| Formula | Space group | Case | Method | Ionization energy [eV] |
|---|---|---|---|---|
| ordered Hf0.5Zr0.5O2 | Pmmn | (100) surface plane, 7.1 Å film | PBE0@PBE | 7.3 |
| CdO | - | (001) film, about 12 Å thick, with Sr for the outermost Cd | DFT (r2SCAN) | 3.0 |